First-principles data

crystal	symmetry	case	theory	direction-averaged hole mass m<sub>h</sub> (harmonic mean) [m₀]
trigonal MgCd<sub>3</sub>Zn<sub>2</sub>S<sub>6</sub>	P3m1, No. 156	(11-20) biaxial strain, ε = -1%	DFT-LDA	0.484